Q: What does r2SCAN+U give for PtFeMg<sub>2</sub>O<sub>6</sub> in R3, #146?
A: The electric field gradient V<sub>zz</sub> at Fe is 1.75 ×10²¹ V/m² and the EFG asymmetry parameter η at the Fe site is 0.00.

Q: What does r2SCAN meta-GGA give for LaBi2F11 in Ibam?
A: The α<sub>s</sub> (opaque sample) is 73 %, the daylight transmittance of a 10 nm film is 98 %, the hyperbolic window width is 0.90 eV and the interband ε<sub>2</sub> averaged over 800–2500 nm is 5.3.

Task: estimate the r2SCAN+rVV10 result for Sr<sub>4</sub>SbAs<sub>2</sub> in I-42d, #122.
Answer: DOS(E<sub>F</sub>) 0.84 per eV per atom

Task: estimate the r2SCAN+rVV10 result for Na2IrH7 in C2/c.
Answer: in-plane electron mass 0.73 m0, electron effective mass for density of states calculations 0.95 m0, effective conduction band density of states (300 K) 2.3e+19 cm⁻³, energy difference between the first and second conduction bands 0.78 eV, effective mass of a hole (m*<sub>h</sub>) 1.9 m0 and in-plane hole mass 1.7 m0

Q: What does r2SCAN meta-GGA give for Sn<sub>2</sub>PtRh in Pmc2<sub>1</sub>, #26?
A: The electron occupation of the 4d subshell per rhodium atom is 8.5, the Rh 4d-band center vs. E<sub>F</sub> (occupied states) is -2.56 eV, the electron occupation of the 5d subshell per platinum atom is 9.0, the Pt 5d-band center vs. E<sub>F</sub> (occupied states) is -3.69 eV, the electron occupation of the 5s subshell per tin atom is 1.4 and the Sn 5s-band center vs. E<sub>F</sub> (occupied states) is -7.77 eV.

Q: What does r2SCAN meta-GGA give for Zn<sub>2</sub>AgMo in P4/mmm, #123?
A: The heat of formation is 0.04 eV atom⁻¹.

Q: What does r2SCAN meta-GGA give for HgMgLi<sub>2</sub>F<sub>8</sub> in Cmmm, #65?
A: The calculated direct gap E<sub>g</sub>^dir is 0.45 eV and the calculated energy gap including spin-orbit interaction is 0.40 eV.

Q: What does r2SCAN meta-GGA give for IrYPO in P4/nmm, #129?
A: The electric field gradient V<sub>zz</sub> at Y is 6.66 ×10²¹ V/m², the EFG asymmetry parameter η at the Y site is 0.00, the electric field gradient V<sub>zz</sub> at P is -4.43 ×10²¹ V/m², the EFG asymmetry parameter η at the P site is 0.00, the electric field gradient V<sub>zz</sub> at O is 1.07 ×10²¹ V/m² and the EFG asymmetry parameter η at the O site is 0.00.

Q: What does r2SCAN meta-GGA give for ZnMgCa<sub>4</sub> in P4/mmm, #123?
A: The optical reflectivity R at 450 nm is 51 %, the optical reflectivity R at 550 nm is 67 %, the optical reflectivity R at 633 nm is 79 % and the optical reflectivity R at 650 nm is 80 %.

Task: estimate the r2SCAN meta-GGA result for Al<sub>8</sub>Ag<sub>3</sub>La<sub>3</sub> in Immm, #71.
Answer: ε<sub>1</sub> at 633 nm 0.40 and ε<sub>2</sub> at 633 nm 29

Q: What does r2SCAN+rVV10 give for C<sub>32</sub>H<sub>36</sub>Cl<sub>2</sub>N<sub>4</sub>O<sub>4</sub>Ru in P-1, #2?
A: The electron effective mass for density of states calculations is 7.8 m0, the effective conduction band density of states (300 K) is 5.4e+20 cm⁻³, the energy difference between the first and second conduction bands is 0.41 eV, the m<sub>dh</sub>* is 14 m0, the effective density of states in the valence band at 300 K is 1.3e+21 cm⁻³ and the energy separation ΔE to the next valence band is 0.31 eV.

Q: What does r2SCAN+rVV10 give for Ba<sub>2</sub>KO in Cmme, #67?
A: The heat of formation is -1.39 eV atom⁻¹.

Task: estimate the r2SCAN meta-GGA result for Al<sub>3</sub>Mn<sub>2</sub>V in P4mm, #99.
Answer: Drude plasma frequency 3.52 eV, rms band velocity at the Fermi level 4.16 ×10⁵ m/s, ρλ 17.4 ×10⁻¹⁶ Ω m², plasma frequency along the direction where it is lowest 1.31 eV, ω<sub>p</sub>,max 4.21 eV and best-axis ρλ 12.3 ×10⁻¹⁶ Ω m²

Q: What does r2SCAN meta-GGA give for MgCaSi<sub>2</sub>O<sub>6</sub> in C2/c, #15?
A: The Si–O nearest-neighbor distance is 1.60 Å, the Mg–O nearest-neighbor distance is 1.94 Å and the Ca–O nearest-neighbor distance is 2.27 Å.

Task: estimate the r2SCAN meta-GGA result for Ag<sub>2</sub>Nb<sub>3</sub> in I4/mmm, #139.
Answer: electric field gradient V<sub>zz</sub> at Ag -2.02 ×10²¹ V/m² and EFG asymmetry parameter η at the Ag site 0.00

Q: What does r2SCAN meta-GGA give for SrPd2P3 in P21/c?
A: The m<sub>h</sub>* along b is 0.24 m0, the effective hole mass along a direction tilted 5° from the normal to the b–c plane is 0.37 m0 and the hole effective mass at 5° from the c axis is 3.6 m0.

Task: estimate the r2SCAN meta-GGA result for Ru4Ga3Al in Pmmm.
Answer: ρλ along the worst axis 7.83 ×10⁻¹⁶ Ω m²

Q: What does r2SCAN shifted to the HSE06 gap give for PdZnTl<sub>2</sub>F<sub>6</sub> in P4/mmm, #123?
A: The real part of the refractive index at 589 nm with the electric field perpendicular to c is 2.02 and the RI at 589 nm (along c) is 1.85.

Task: estimate the r2SCAN meta-GGA result for Sn<sub>4</sub>Ni<sub>2</sub>Ca<sub>3</sub> in C2/m, #12.
Answer: partial DOS of Ca 3d states at E<sub>F</sub> per eV and Ca atom 0.33, partial DOS of Ni 3d states at E<sub>F</sub> per eV and Ni atom 0.63, partial DOS of Sn 5s states at E<sub>F</sub> per eV and Sn atom 0.043 and partial DOS of Sn 5p states at E<sub>F</sub> per eV and Sn atom 0.42

Task: estimate the r2SCAN+rVV10 result for Cu<sub>2</sub>GeTe<sub>2</sub>Se in Imm2, #44.
Answer: DOS(E<sub>F</sub>) 0.20 per eV per atom

Q: What does r2SCAN+rVV10 give for NbRb<sub>6</sub>P<sub>4</sub> in P6<sub>3</sub>mc, #186?
A: The DOS(E<sub>F</sub>) is 1.00 per eV per atom.

Q: What does r2SCAN+rVV10 give for La<sub>4</sub>Sr<sub>3</sub>Te<sub>8</sub> in C2/m, #12?
A: The Drude plasma frequency is 2.70 eV, the rms band velocity at the Fermi level is 5.69 ×10⁵ m/s, the ρλ is 38.5 ×10⁻¹⁶ Ω m², the plasma frequency along the direction where it is lowest is 2.49 eV, the ω<sub>p</sub>,max is 2.84 eV and the best-axis ρλ is 35.6 ×10⁻¹⁶ Ω m².

Q: What does r2SCAN+U give for AlTiW2O8 in P-1?
A: The electron occupation of the 2p subshell per oxygen atom is 5.0 and the band center ε_2p − E<sub>VBM</sub> of occupied O states is -4.52 eV.

Q: What does r2SCAN + spin-orbit coupling give for NbCu<sub>3</sub>SeS<sub>3</sub> in R3m, #160?
A: The r2SCAN+SOC band gap is 1.72 eV.

Task: estimate the r2SCAN meta-GGA result for SrCaMg2Sn2 in P3m1.
Answer: volume 28.3 Å³ per atom

Task: estimate the r2SCAN+rVV10 result for IrCl6F2 in P21/c.
Answer: CBM effective mass 6.70 m0

Task: estimate the r2SCAN+rVV10 result for ZrK<sub>2</sub>S<sub>4</sub> in Pbca, #61.
Answer: average Bader volume per K atom 21.0 Å^3, average Bader volume per Zr atom 12.8 Å^3 and average Bader volume per S atom 31.4 Å^3

Task: estimate the r2SCAN meta-GGA result for ScRh8 in I4/mmm.
Answer: electric field gradient V<sub>zz</sub> at Sc 0.23 ×10²¹ V/m², EFG asymmetry parameter η at the Sc site 0.00, magnitude of the Sc quadrupole coupling constant 1.23 MHz and highest NQR transition frequency for Sc 0.263 MHz

Q: What does r2SCAN meta-GGA give for Zr<sub>4</sub>GeC<sub>2</sub> in Cmcm, #63?
A: The imaginary part of the interband dielectric function at 0.5 eV is 40, the imaginary part of the interband dielectric function at 0.75 eV is 24, the imaginary part of the interband dielectric function at 1 eV is 24, the imaginary part of the interband dielectric function at 1.25 eV is 22, the imaginary part of the interband dielectric function at 1.5 eV is 15 and the imaginary part of the interband dielectric function at 2 eV is 14.

Q: What does r2SCAN+U+rVV10 give for NiNCl<sub>2</sub> in C2/m, #12?
A: The in-plane hole mass is 1.6 m0, the m<sub>dh</sub>* is 3.6 m0, the effective density of states in the valence band at 300 K is 1.7e+20 cm⁻³, the E(VB) − E(VB−1) in the spin channel of the valence-band maximum is 0.00 eV and the E<sub>VBM</sub> − E<sub>VBM</sub>(opposite spin) is 0.66 eV.

Task: estimate the r2SCAN+rVV10 shifted to the HSE06 gap result for PtSeBr2 in P-1.
Answer: calculated E<sub>onset</sub> − E<sub>g</sub> 0.07 eV, lowest photon energy with direct absorption coefficient α<sub>dir</sub> ≥ 10 μm⁻¹ 2.25 eV and maximum theoretical PV efficiency for a 0.5-micrometer-thick absorber (direct absorption only) 23.9 %

Q: What does r2SCAN meta-GGA give for CrRu5 in Amm2?
A: The shear modulus is 174 GPa, the Young's modulus (Y) is 434 GPa, the Poisson coefficient is 0.25, the D<sub>calc</sub> is 11.5 g cm⁻³, the inverse volume compressibility is 286 GPa and the universal anisotropy index (5G_V/G<sub>R</sub> + K<sub>V</sub>/K<sub>R</sub> − 6) is 0.04.